Calculated properties

Task: estimate the PW6B95-D3(BJ)//ωB97X-D3(BJ) result for the gas-phase abstraction reaction of IrCl(CO)3 with CH3 to give Ir(CO)3 and CH3Cl (remark: the same calculation in ωB97M-V missed its lab check on activation energies; strong spin-orbit coupling is left out).
Answer: doublet TS enthalpy relative to isolated reactants (T = 298 K) 60.2 kJ/mol

Q: What does a mean-field microkinetic model on optB88-vdW//rev-vdW-DF2 (worse than guessing on published processes) give for RhSi thermal ALD with sequential [RhCl(CO)2]2 and Si2H6 pulses on Si-terminated RhSi(011) (MnP-type cell with b < a < c) (doses: 10 Pa for 2 s then 100 Pa for 10 s, with 5 s purges) (remark: this model missed its lab check; growth from the precursor alone may be false; the model has no sink for the precursor's carbon, so any that stays limits growth; some by-products' volatility is assumed; saturation is unsure, as dense layers rebuild the surface; the window has gaps; a dose's limit may be the assumed depth at some temperatures; near this end, the deposit may be partly another silicide or the metal)?
A: The lower limit of the ALD temperature window (scanned from 50 to 400 °C) is 125 °C.